Computed values

Task: estimate the rev-vdW-DF2 result for the reaction AlH3(N(CH3)3)* → AlH2(N(CH3)3)* + H* on Rh(111) (remark: this method missed its lab check; it probably has a faster way to split).
Answer: activation energy from the adsorbed reactant 0.04 eV and transition-state energy relative to the gas-phase reactant -3.98 eV

Task: estimate the RPBE//rev-vdW-DF2 result for the reaction Mo(N(CH3)2)4* → Mo(N(CH3)2)3* + N(CH3)2* on Mo(110) precovered with 11.4 O per nm² (1.75 nm² cell) (remark: includes a transfer of charge that depends on the cell, and is probably overstated; an adsorbed state may be short-lived; it may split as it lands; the layer has a lower arrangement that the search missed; the saddle has no imaginary mode on a rigid slab; the layer rearranges into a higher form than its reference, and a lower one may exist; getting through the layer probably has a higher barrier).
Answer: activation energy from the adsorbed reactant 2.55 eV

Q: What does optB88-vdW//rev-vdW-DF2 give for the reaction Si(CH3)3* → Si(CH3)2* + CH3* on Ru(0001) (remark: the same calculation in rev-vdW-DF2 missed its lab check)?
A: The activation energy from the adsorbed reactant is 0.19 eV.

Q: What does r²SCAN+rVV10//rev-vdW-DF2 give for N2_ads → 2 N_ads on Ir(111) (NH precoverage = 3.9 nm⁻²) (cell cross-section 1.03 nm^2) (remark: the same calculation in rev-vdW-DF2 missed its lab check on clean surfaces' barriers; the layer rearranges into a lower form than its reference; the barrier may be far too high, as the path may not begin at the reactant's lowest pose; counts from the reactant's rearranged layer; the top may be too high, as its layer is in a higher form than the reactant's; the search may have missed a lower arrangement of the layer)?
A: The activation energy from the adsorbed reactant is 3.04 eV and the E_TS − E(separately adsorbed products) is 2.67 eV.